compound  space group  case  theory  remark  result
monoclinic HfO2  No. 14  Si replacing Hf (Si_Hf), charge -1, C1 symmetry, local vibrational mode: the highest of 2, mainly a stretch of O-Si  DFT (r2SCAN)  -  mode kinetic energy fraction on O at 1.67 Å from the defect's Si 0.69; KE(defect Si)/KE(mode) 0.15; mode kinetic energy fraction on O at 1.70 Å from the defect's Si 0.06
wurtzite GaN  P63mc  B on Ga's site, charge 0, C3v symmetry, local vibrational mode: the highest of 4, 2-fold degenerate  DFT (r2SCAN)  may lie within the host's longitudinal optical band  KE(defect B)/KE(mode) 0.36; mode kinetic energy fraction on N at 1.67 Å from the defect's B 0.11; mode kinetic energy fraction on N at 1.68 Å from the defect's B 0.10; fraction of the mode's kinetic energy on an N atom 1.66 Å from the defect's B (larger fraction of 2 such atoms) 0.07; mode kinetic energy fraction on N at 1.66 Å from the defect B atom (lower value of 2 such neighbors) 0.07
4H-SiC  No. 186  Si–Mg defect pair (Si_C–Mg_Si), 4H polytype, charge 0, C3v symmetry, local vibrational mode: the highest of 2, mostly of atoms other than the defect's Mg, 2-fold degenerate, in a phonon gap  DFT (r2SCAN)  -  kinetic energy fraction of the mode localized on a C neighbor at 2.24 Å from the defect Mg 0.67; kinetic energy fraction of the mode localized on a Si neighbor at 2.54 Å from the defect Mg 0.04; fraction of the mode's kinetic energy on a Si atom 2.53 Å from the defect's Mg atom (larger fraction of 2 such atoms) 0.04; squared amplitude of the normalised mass-weighted eigenvector on a Si atom 2.53 Å from the defect Mg, smaller of 2 such values 0.04
HfZrO4  Pc  Y on Hf's site next to interstitial H, polar orthorhombic phase, Hf and Zr in alternate (001) planes, charge -2, C1 symmetry, local vibrational mode: the highest of 3  DFT (r2SCAN)  -  KE(defect H)/KE(mode) 0.98
diamond cubic Si  No. 227  H–Pd defect pair (H_i–Pd_Si), charge 0, C1 symmetry, local vibrational mode: the highest of 2, mainly a stretch of Pd-H  DFT (r2SCAN)  -  KE(defect H)/KE(mode) 0.99; angular deviation from ⟨111⟩ of the motion of the hydrogen atom in the defect 18 degrees
sapphire (Al2O3)  -  vacancy–N defect pair (V_Al–N_O), charge +4, C1 symmetry, local vibrational mode: the highest of 3, mainly a stretch of O-N  DFT (r2SCAN)  -  KE(defect N)/KE(mode) 0.63; mode kinetic energy fraction on O at 1.20 Å from the defect's N 0.35; angle of the mode eigenvector to the crystallographic c axis at the defect's nitrogen atom 69 degrees
alpha-quartz SiO2  No. 154  N–Hf defect pair (N_O–Hf_Si), charge +2, C1 symmetry, local vibrational mode: the only one, mainly a stretch of O-N  DFT (r2SCAN)  may lie within the host's longitudinal optical band  KE(defect N)/KE(mode) 0.58; mode kinetic energy fraction on O at 1.33 Å from the defect's N 0.38; angle of the mode eigenvector to the crystallographic c axis at the defect's nitrogen atom 42 degrees
beta-Si3N4  No. 176  C–C defect pair (C_Si–C_Si), charge +1, Cs symmetry, local vibrational mode: the 3rd highest of 5, in a phonon gap  DFT (r2SCAN)  -  fractional contribution to the mode's kinetic energy from the defect carbon atom whose nearest nitrogen neighbour is further away 0.19; mode kinetic energy fraction on N at 1.46 Å from the defect's C 0.14; mode kinetic energy fraction on N at 1.52 Å from the defect's C 0.14; mode kinetic energy fraction on N at 1.54 Å from the defect's C 0.13; mode kinetic energy fraction on N at 1.55 Å from the defect's C 0.09
B4 ZnO  -  F–Cu defect pair (F_O–Cu_Zn), charge +1, Cs symmetry, local vibrational mode: the 2nd highest of 2, in a phonon gap  DFT (r2SCAN)  -  KE(defect F)/KE(mode) 0.80; kinetic energy fraction of the mode localized on a Zn neighbor at 2.10 Å from the defect F 0.06; fraction of the mode's kinetic energy on a Zn atom 2.09 Å from the defect's F atom (larger fraction of 2 such atoms) 0.02; squared amplitude of the normalised mass-weighted eigenvector on a Zn atom 2.09 Å from the defect F, smaller of 2 such values 0.02; angle of the mode eigenvector to the crystallographic c axis at the defect's fluorine atom 19 degrees
c-In2O3  -  O–Mo defect pair (O_i–Mo_In), charge +3, C1 symmetry, local vibrational mode: the only one found about its light atoms, mainly a stretch of O-O  DFT (r2SCAN)  the defect has a further local mode, which wasn't calculated  fraction of the mode's kinetic energy on one O atom 1.45 Å from the defect O atom 0.50; KE(defect O)/KE(mode) 0.48; angular deviation from ⟨110⟩ of the motion of the oxygen atom in the defect 9 degrees
2H-MoS2  -  vacancy–N defect pair (V_S–N_S), 2H polytype, at the measured lattice, charge +1, C3v symmetry, local vibrational mode: the 2nd highest of 2  DFT (r2SCAN)  the structure may be metastable in r2SCAN; may lie within the host's longitudinal optical band  KE(defect N)/KE(mode) 0.44; squared amplitude of the normalized mass-weighted eigenvector on a Mo atom 1.93 Å from the defect N, largest of 3 such values 0.09; fraction of the mode's kinetic energy on a Mo atom 1.93 Å from the defect's N atom (2nd largest fraction among 3 such atoms) 0.09; kinetic energy fraction of the mode localised on the 3rd largest contributor of the 3 Mo neighbours at 1.93 Å from the defect N 0.09; angle of the mode eigenvector to the crystallographic c axis at the defect's nitrogen atom 0 degrees
diamond-cubic Ge  -  B on a lattice site (B_Ge), at the measured lattice, charge -1, Td symmetry, local vibrational mode: the only one, 3-fold degenerate  DFT (r2SCAN)  -  KE(defect B)/KE(mode) 0.93
HfSiO4  I41/amd  P on Si's site next to a vacancy of Hf, charge -1, C1 symmetry, local vibrational mode: the 2nd highest of 2 found about its light atoms, in a phonon gap  DFT (r2SCAN)  further local modes may be missing; may lie within the host's longitudinal optical band  KE(defect O)/KE(mode) 0.37; kinetic energy fraction of the mode localized on a Si neighbor at 1.70 Å from the defect O 0.27; fraction of the mode's kinetic energy on one O atom 1.49 Å from the defect O atom 0.20; angle of the mode eigenvector to the crystallographic c axis at the defect's oxygen atom 23 degrees
InGaZnO4  No. 10  native O interstitial (O_i), Ga and Zn ordered in rows, charge +1, C1 but nearly Cs symmetry, local vibrational mode: the only one, mainly a stretch of O-O  DFT (r2SCAN)  -  KE(defect O)/KE(mode) 0.49; fraction of the mode's kinetic energy on one O atom 1.34 Å from the defect O atom 0.49